First-principles data

Q: What does r2SCAN+rVV10 give for AgCl4CsTl [Cmcm, orthorhombic]?
A: The width of the photon-energy range with hyperbolic dispersion is 0.50 eV and the interband ε_2 averaged over 800–2500 nm is 4.6.